{"compound": "Ti5Ni7", "space_group": "P-3m1", "system": "(10-10) surface, 8.2 Å film", "method": "DFT-r2SCAN", "density of states within about 0.2 eV of the Fermi level [states/eV per atom]": 1.171}
{"compound": "V4GaGe", "space_group": "P4/mmm", "method": "DFT-PBEsol", "density of states within about 0.2 eV of the Fermi level [states/eV per atom]": 0.766, "shear modulus (Hill average) [GPa]": 90.30, "Young's modulus (Hill average) [GPa]": 232.7, "elastic constant C11 [GPa]": 265.0, "elastic constant C12 [GPa]": 165.9, "elastic constant C13 [GPa]": 120.3}
{"compound": "Ga3Co2Ti3", "space_group": "P-62m", "method": "DFT-HSE06", "density of states within about 0.2 eV of the Fermi level [states/eV per atom]": 0.227}
{"compound": "Mg2La8In", "space_group": "C2/m", "system": "(001) surface, 15.2 Å film", "method": "DFT-PBEsol", "density of states within about 0.2 eV of the Fermi level [states/eV per atom]": 1.201}
{"compound": "Sn2AuPdLa", "space_group": "P4/nmm", "system": "(100) surface plane, 9.2 Å film", "method": "MGGAC", "density of states within about 0.2 eV of the Fermi level [states/eV per atom]": 0.553}
{"compound": "Ta5Ru", "space_group": "P4/mmm", "system": "(110) surface, 9.1 Å film", "method": "DFT-HSE06", "density of states within about 0.2 eV of the Fermi level [states/eV per atom]": 0.768}
{"compound": "GaCuPt4", "space_group": "C2/m", "system": "(100) surface plane, 22.0 Å film", "method": "DFT-PBEsol", "density of states within about 0.2 eV of the Fermi level [states/eV per atom]": 0.628}
{"compound": "Cu2SrAs2", "system": "slab cut parallel to the (100) plane, about 11 Å thick (on the ordered crystal's own axes), with Ag for the outermost Cu", "method": "DFT-r2SCAN", "density of states within about 0.2 eV of the Fermi level [states/eV per atom]": 0.314}
{"compound": "ZnHf2N", "space_group": "R-3m", "system": "(11-20) surface plane, 6.4 Å film", "method": "DFT-r2SCAN", "density of states within about 0.2 eV of the Fermi level [states/eV per atom]": 0.623}
{"compound": "InZnScMg", "space_group": "F-43m", "system": "(110) surface plane, 16.8 Å film", "method": "DFT-PBEsol", "density of states within about 0.2 eV of the Fermi level [states/eV per atom]": 0.438}
{"compound": "Sn2Sc6O", "space_group": "P-3m1", "system": "(0001) surface plane, 20.4 Å film", "method": "DFT-HSE06", "density of states within about 0.2 eV of the Fermi level [states/eV per atom]": 0.778}
{"compound": "Cu5Rh", "system": "slab cut parallel to the (010) plane, about 7 Å thick", "method": "DFT-r2SCAN", "density of states within about 0.2 eV of the Fermi level [states/eV per atom]": 0.487}
{"compound": "V2Nb", "space_group": "P6_3/mmc", "system": "(10-10) surface plane, 8.7 Å film", "method": "HSE12s", "density of states within about 0.2 eV of the Fermi level [states/eV per atom]": 0.780}
{"compound": "Cr2GaN", "space_group": "R3m", "system": "(11-20) surface, 8.5 Å film", "method": "DFT-PBEsol", "remark": "doubtful", "density of states within about 0.2 eV of the Fermi level [states/eV per atom]": 0.788, "spin polarisation near the Fermi level [%]": 2.78}
{"compound": "Zr4PdAu", "space_group": "P4/mmm", "system": "(110) surface, 7.0 Å film", "method": "DFT-HSE06", "density of states within about 0.2 eV of the Fermi level [states/eV per atom]": 0.983}
{"compound": "EuC2", "space_group": "I4/mmm", "system": "(100) surface, 7.6 Å film", "method": "DFT-PBEsol", "density of states within about 0.2 eV of the Fermi level [states/eV per atom]": 2.546, "spin polarisation near the Fermi level [%]": 95.53, "largest spin moment on one atom [μB]": 6.616}
{"compound": "Ni2PdB", "space_group": "Cmcm", "system": "(001) surface plane, 13.3 Å film", "method": "DFT-r2SCAN", "density of states within about 0.2 eV of the Fermi level [states/eV per atom]": 0.594}
{"compound": "WSc", "space_group": "P4/nmm", "system": "(100) surface plane, 11.2 Å film", "method": "DFT-HSE06", "density of states within about 0.2 eV of the Fermi level [states/eV per atom]": 0.776}
{"compound": "VMoS3Se", "space_group": "Pm", "system": "freestanding sheet, 1 layer", "method": "HSE06+D3(BJ)", "density of states within about 0.2 eV of the Fermi level [states/eV per atom]": 0.327}
{"compound": "Zn4Pt2Ba", "space_group": "P4_2/mnm", "system": "(100) surface plane, 7.9 Å film", "method": "DFT-r2SCAN", "density of states within about 0.2 eV of the Fermi level [states/eV per atom]": 0.345}
{"compound": "PdPtHfMg", "space_group": "F-43m", "method": "DFT-HSE06", "density of states within about 0.2 eV of the Fermi level [states/eV per atom]": 0.428, "mean Fermi velocity [10⁵ m/s]": 7.475}
{"compound": "CuGaGe", "space_group": "F-43m", "system": "(110) surface, 10.2 Å film", "method": "DFT (LDA)", "density of states within about 0.2 eV of the Fermi level [states/eV per atom]": 0.412}
{"compound": "ZnAg4Ca5", "system": "slab cut parallel to the (101) plane, about 7 Å thick ({510} on the underlying cubic axes), with Li for the outermost Ag", "method": "N12", "density of states within about 0.2 eV of the Fermi level [states/eV per atom]": 0.832}
{"compound": "LaMg8", "space_group": "I4/mmm", "system": "(110) surface plane, 20.3 Å film", "method": "DFT-r2SCAN", "density of states within about 0.2 eV of the Fermi level [states/eV per atom]": 0.518}